DFT results

r2SCAN + T-matrix and Boltzmann transport run on ZnO, Cr_Zn, defect conc. 1E20/cm3, q = +2, 2 unpaired e⁻, directional avg., excl. free-carrier scattering (remark: this method missed its lab check on dopants that give free carriers; the defect's scattering is probably a little low; leaves out scattering by the defect's spin or reorientation) finished: phonon thermal conductivity at room temperature with mean free paths limited to 20 nm by boundary scattering = 9.21 W/m·K, phonon thermal conductivity at room temperature with mean free paths limited to 100 nm by boundary scattering = 17.0 W/m·K, phonon thermal conductivity at room temperature with mean free paths limited to 1000 nm by boundary scattering = 27.1 W/m·K
r2SCAN + T-matrix and Boltzmann transport run on ZnInGaO₄ (space group R3m), K_In, ordered cell, q = -2, no phonon-electron scattering, isotropic average (remark: this method missed its lab check on dopants that give free carriers; the defect's scattering is probably a little low; the real, disordered material conducts heat much less well) finished: phonon thermal conductivity at room temperature and a defect density of 1 × 10¹⁷ cm⁻³ = 24.0 W/m·K, phonon thermal conductivity at room temperature and a defect density of 1 × 10¹⁸ cm⁻³ = 23.9 W/m·K, κL at room temperature with 1 × 10¹⁹ defects/cm³ = 23.6 W/m·K, κ_latt(300 K) at a defect concentration of 1×10²⁰ cm⁻³ = 20.8 W/m·K, lattice part of the thermal conductivity at room temperature with 1 × 10²¹ defects per cm³ = 12.4 W/m·K